Calculated properties

crystal  space group  system  functional  remark  result
orthorhombic Ti₂IrRh  Cmcm  (001) slab, film thickness 6.4 Å  DFT-r2SCAN  -  surface energy per unit area 2.38 J/m^2
cubic Ti₄SnTe₈  F-43m  (001) slab, film thickness 5.6 Å  DFT-HSE06  doubtful  IP 5.15 eV
NiAuIn₂  -  (11-20) surface slab, about 8 Å thick, with tin in place of the outermost indium  DFT-r2SCAN  -  work function 4.51 eV
monoclinic Cu₆As₂PS₇  Pm  far configuration  PET-OMat-S (machine-learned potential)  -  binding energy E_b of the defect pair (negative for attraction) -0.040 eV
monoclinic Hf₃ZrMo₄Si₄  Pm  -  AM05  doubtful: it includes the strain energy of another functional's geometry  formation energy from the elements -0.78 eV/atom
tetragonal V₂CoAl  I4/mmm  -  DFT-r2SCAN  -  D(E) averaged from about 0.4 eV below to about 0.4 eV above E_F 0.758 states/eV per atom; spin polarisation of the electronic states near the Fermi level -1.17 %; maximum spin magnetic moment on a single atom 0.974 μB
monoclinic Nb₅PdSe₈  Pm  far configuration  HISS  -  D(E) averaged from about 0.4 eV below to about 0.4 eV above E_F 0.248 states/eV per atom
rhombohedral La₃ZnN  R-3c  (11-20) slab, film thickness 10.6 Å  r2SCAN+D3(BJ)  -  D(E) averaged from about 0.2 eV below to about 0.2 eV above E_F 0.761 states/eV per atom
cubic AuAl₇  Fm-3m  Zn_Al center (next to 12 Al), 1 of 56 replaced  optB88-vdW  doubtful: it includes the strain energy of another functional's geometry  energy of substitution 0.20 eV
rhombohedral Sr₂PtAl  R3m  (11-20) slab, film thickness 10.8 Å  MS-B86bl  -  D(E) averaged from about 0.2 eV below to about 0.2 eV above E_F 0.812 states/eV per atom
Ba2Au6Ge3  P31m  neutral Ge-on-Au antisite (4-fold site), 33-atom cell, from the pure elements  PET-MAD-S 1.6 (machine-learned potential)  -  formation energy 0.30 eV
cubic V₄MnMo₃  Im-3m  -  PET-OMat-S (machine-learned potential)  -  formation energy from the elements -0.13 eV/atom
orthorhombic Rb₂AuBi  Cmcm  Pt_Au center, 1 of 8 replaced  DFT-HSE06  -  energy of substitution 0.72 eV
HfNb2VC4  I4/mmm  (100) surface, 4.4 Å film  r2SCAN+SOC  doubtful: it includes the strain energy of another functional's geometry  surface energy per unit area 1.64 J/m^2
monoclinic CsAlTe₂  C2/c  -  DFT-r2SCAN  -  bulk modulus B_0 11 GPa
tetragonal NbRuNiAl  I-4m2  -  DFT-PBEsol  -  V/N 13.8 A^3/atom